Simulation summary

## PF3 adsorbate layer on Si-terminated PtSi(011), indexed with b < a < c, slab area 1.58 × 10⁻¹⁴ cm² per cell
optB88-vdW//rev-vdW-DF2 results
remark: not checked against measurements
mean adsorption energy (per adsorbate, negative for favorable adsorption) at a surface density of 0.6 nm⁻²: -0.45 eV
mean adsorption energy (per adsorbate, negative for favorable adsorption) at a surface density of 5.1 nm⁻²: -0.58 eV

## CH3* on Mo(111), slab area 1.2 × 10⁻¹⁴ cm² per cell
optB88-vdW//rev-vdW-DF2 results
remark: at best metastable in rev-vdW-DF2
mean adsorption energy (per adsorbate, negative for favorable adsorption) at a surface density of 11.6 nm⁻²: -1.79 eV

## NO overlayer on CoSi2(110) with both Co and Si exposed, slab area 1.21 × 10⁻¹⁴ cm² per cell
rev-vdW-DF2 results
remark: not checked against measurements; the surface itself rearranges; at best metastable in rev-vdW-DF2; a forced packing, past saturation
mean adsorption energy (per adsorbate, negative for favorable adsorption) at a surface density of 13.2 nm⁻²: -1.39 eV

## adlayer of N(CH3)3 on Al-terminated D023-ZrAl3(110), slab area 1.47 × 10⁻¹⁴ cm² per cell
optB88-vdW//rev-vdW-DF2 results
remark: not checked against measurements
mean adsorption energy (per adsorbate, negative for favorable adsorption) at a surface density of 0.7 nm⁻²: -1.20 eV
mean adsorption energy (per adsorbate, negative for favorable adsorption) at a surface density of 1.4 nm⁻²: -1.14 eV
mean adsorption energy (per adsorbate, negative for favorable adsorption) at a surface density of 2.0 nm⁻²: -1.08 eV
mean adsorption energy (per adsorbate, negative for favorable adsorption) at a surface density of 2.7 nm⁻²: -1.03 eV

## layer of adsorbed CH3 on Si-terminated hexagonal MoSi2(10-11), slab area 1.07 × 10⁻¹⁴ cm² per cell
optB88-vdW//rev-vdW-DF2 results
remark: not checked against measurements; the surface itself rearranges
mean adsorption energy (per adsorbate, negative for favorable adsorption) at a surface density of 8.4 nm⁻²: -2.21 eV
mean adsorption energy (per adsorbate, negative for favorable adsorption) at a surface density of 9.4 nm⁻²: -2.11 eV
mean adsorption energy (per adsorbate, negative for favorable adsorption) at a surface density of 11.2 nm⁻²: -1.91 eV

## NH3* on Ir(111), slab area 1.03 × 10⁻¹⁴ cm² per cell
r²SCAN+rVV10//rev-vdW-DF2 results
mean adsorption energy (per adsorbate, negative for favorable adsorption) at a surface density of 7.8 nm⁻²: -0.74 eV

## ethylbenzene adlayer on Ru(0001), 1.02 nm² cell, PhEt: ethylbenzene
RPBE//rev-vdW-DF2 results
remark: not checked against measurements
mean adsorption energy (per adsorbate, negative for favorable adsorption) at a surface density of 1.0 nm⁻²: -0.52 eV
mean adsorption energy (per adsorbate, negative for favorable adsorption) at a surface density of 2.0 nm⁻²: 0.07 eV
mean adsorption energy (per adsorbate, negative for favorable adsorption) at a surface density of 2.9 nm⁻²: 0.83 eV

## AlF* on Rh(111), slab area 1.01 × 10⁻¹⁴ cm² per cell
r²SCAN+rVV10//rev-vdW-DF2 results
remark: not checked against measurements; the slab's lower magnetic state isn't used
mean adsorption energy (per adsorbate, negative for favorable adsorption) at a surface density of 15.9 nm⁻²: -3.55 eV

## CO* on W(110), slab area 1.14 × 10⁻¹⁴ cm² per cell
rev-vdW-DF2 results
remark: at best metastable in rev-vdW-DF2; a forced packing, past saturation
mean adsorption energy (per adsorbate, negative for favorable adsorption) at a surface density of 18.4 nm⁻²: -0.89 eV

## adlayer of cod on Si-terminated IrSi(011) (axes b < a < c), 1.57 nm² cell, cod: 1,5-cyclooctadiene
RPBE//rev-vdW-DF2 results
remark: not checked against measurements; at best metastable in rev-vdW-DF2; a forced packing, past saturation
mean adsorption energy (per adsorbate, negative for favorable adsorption) at a surface density of 5.1 nm⁻²: 4.17 eV

## NH3* on Cu(111), slab area 0.9 × 10⁻¹⁴ cm² per cell
r²SCAN+rVV10//rev-vdW-DF2 results
mean adsorption energy (per adsorbate, negative for favorable adsorption) at a surface density of 1.1 nm⁻²: -0.82 eV
mean adsorption energy (per adsorbate, negative for favorable adsorption) at a surface density of 2.2 nm⁻²: -0.73 eV
mean adsorption energy (per adsorbate, negative for favorable adsorption) at a surface density of 3.3 nm⁻²: -0.64 eV
mean adsorption energy (per adsorbate, negative for favorable adsorption) at a surface density of 4.4 nm⁻²: -0.58 eV
mean adsorption energy (per adsorbate, negative for favorable adsorption) at a surface density of 6.7 nm⁻²: -0.40 eV

## adlayer of chd on Ru/Si-terminated CsCl-type RuSi(110), 1.7 nm² cell, chd: 1,3-cyclohexadiene
optB88-vdW//rev-vdW-DF2 results
remark: not checked against measurements; a forced packing, past saturation
mean adsorption energy (per adsorbate, negative for favorable adsorption) at a surface density of 2.9 nm⁻²: -0.83 eV

## Si/Ti-terminated (131) surface of C54-type TiSi2 with an adsorbed NH3 layer (lattice constants a < b < c), slab area 1.11 × 10⁻¹⁴ cm² per cell
r²SCAN+rVV10//rev-vdW-DF2 results
remark: not checked against measurements; at best metastable in rev-vdW-DF2; a forced packing, past saturation
mean adsorption energy (per adsorbate, negative for favorable adsorption) at a surface density of 7.2 nm⁻²: -0.59 eV

## NO overlayer on ZrSi2(021) (Si termination, c < a < b), slab area 0.92 × 10⁻¹⁴ cm² per cell
rev-vdW-DF2 results
remark: not checked against measurements; the surface itself rearranges; at best metastable in rev-vdW-DF2; lies above a mixture of thinner and denser layers in rev-vdW-DF2
mean adsorption energy (per adsorbate, negative for favorable adsorption) at a surface density of 4.4 nm⁻²: -2.52 eV
mean adsorption energy (per adsorbate, negative for favorable adsorption) at a surface density of 6.6 nm⁻²: -2.42 eV

## NO overlayer on Al3Sc(111) with both Al and Sc exposed, slab area 1.16 × 10⁻¹⁴ cm² per cell
r²SCAN+rVV10//rev-vdW-DF2 results
remark: not checked against measurements; at best metastable in rev-vdW-DF2
mean adsorption energy (per adsorbate, negative for favorable adsorption) at a surface density of 6.9 nm⁻²: -2.87 eV

## adlayer of chd on Al-terminated RuAl(100), 1.07 nm² cell, chd: 1,3-cyclohexadiene
r²SCAN+rVV10//rev-vdW-DF2 results
remark: not checked against measurements
mean adsorption energy (per adsorbate, negative for favorable adsorption) at a surface density of 0.9 nm⁻²: -1.69 eV
mean adsorption energy (per adsorbate, negative for favorable adsorption) at a surface density of 1.9 nm⁻²: -1.74 eV
mean adsorption energy (per adsorbate, negative for favorable adsorption) at a surface density of 2.8 nm⁻²: -1.77 eV

## adlayer of CO on the Si-terminated (110) surface of Mo5Si3, slab area 1.01 × 10⁻¹⁴ cm² per cell
rev-vdW-DF2 results
remark: not checked against measurements
mean adsorption energy (per adsorbate, negative for favorable adsorption) at a surface density of 11.9 nm⁻²: -0.88 eV

## adlayer of C6H6 on the Si-terminated (110) surface of Mo3Si, slab area 2.03 × 10⁻¹⁴ cm² per cell
optB88-vdW//rev-vdW-DF2 results
remark: not checked against measurements
mean adsorption energy (per adsorbate, negative for favorable adsorption) at a surface density of 0.5 nm⁻²: -0.61 eV
mean adsorption energy (per adsorbate, negative for favorable adsorption) at a surface density of 1.0 nm⁻²: -0.63 eV
mean adsorption energy (per adsorbate, negative for favorable adsorption) at a surface density of 1.5 nm⁻²: -0.64 eV
mean adsorption energy (per adsorbate, negative for favorable adsorption) at a surface density of 2.0 nm⁻²: -0.66 eV
mean adsorption energy (per adsorbate, negative for favorable adsorption) at a surface density of 2.5 nm⁻²: -0.65 eV
mean adsorption energy (per adsorbate, negative for favorable adsorption) at a surface density of 3.0 nm⁻²: -0.67 eV

## AlCl* on Co(0001), slab area 0.85 × 10⁻¹⁴ cm² per cell
r²SCAN+rVV10//rev-vdW-DF2 results
remark: not checked against measurements; a forced packing, past saturation; its magnetic state may differ from rev-vdW-DF2's; the program warned about an electronic state
mean adsorption energy (per adsorbate, negative for favorable adsorption) at a surface density of 11.8 nm⁻²: -2.58 eV

## adlayer of CH3 on the Al-terminated (110) surface of Al3Ta, slab area 1.4 × 10⁻¹⁴ cm² per cell
r²SCAN+rVV10//rev-vdW-DF2 results
remark: not checked against measurements; the surface itself rearranges; may be far too high, as forms that rebuild the surface were set aside
mean adsorption energy (per adsorbate, negative for favorable adsorption) at a surface density of 12.9 nm⁻²: -1.26 eV

## CO overlayer on CoSi(100) with both Co and Si exposed, slab area 1.17 × 10⁻¹⁴ cm² per cell
r²SCAN+rVV10//rev-vdW-DF2 results
remark: not checked against measurements; the slab's lower magnetic state isn't used
mean adsorption energy (per adsorbate, negative for favorable adsorption) at a surface density of 11.9 nm⁻²: -1.20 eV

## an adlayer of CH3 on Si-terminated MnP-type RhSi(011) (axes b < a < c), 1.58 nm² cell
RPBE//rev-vdW-DF2 results
remark: not checked against measurements
mean adsorption energy (per adsorbate, negative for favorable adsorption) at a surface density of 8.8 nm⁻²: -1.50 eV
mean adsorption energy (per adsorbate, negative for favorable adsorption) at a surface density of 10.1 nm⁻²: -1.36 eV